1. SrHfMn2Ga10 in Pmmm, +2.4% biaxial strain in the (001) plane, other dimensions held: DFT-LDA density of states N(E) averaged over approximately E<sub>F</sub> ± 0.4 eV 0.632 states/eV per atom, E<sub>strained</sub> − E<sub>unstrained</sub> 13.62 meV per atom, avg. in-plane stress (+ = tension) 5.184 GPa
2. Sn2SSe3 in P-3m1: PBE+D3(BJ) (remark: doubtful: it relaxed to a cell whose proportions differ from the given one's by over 8%) density of states N(E) averaged over approximately E<sub>F</sub> ± 0.4 eV 0.448 states/eV per atom
3. VHfSSe3 in P3m1, spins ferromagnetic: r2SCAN meta-GGA density of states N(E) averaged over approximately E<sub>F</sub> ± 0.4 eV 0.348 states/eV per atom, spin polarisation in the vicinity of the Fermi level 72.72 %, largest on-site spin moment 1.384 Bohr magnetons
4. Sn2Ge3Si7 in Cm: r2SCAN meta-GGA density of states N(E) averaged over approximately E<sub>F</sub> ± 0.4 eV 0.153 states/eV per atom